Simulation summary

Cd2SnSiP4 [I-4] | DFT-r2SCAN | ρ: 4.41 g/cm3 | decomposition energy (negative if stable): 4 meV atom⁻¹ | cohesive energy Ec: 3.18 eV/atom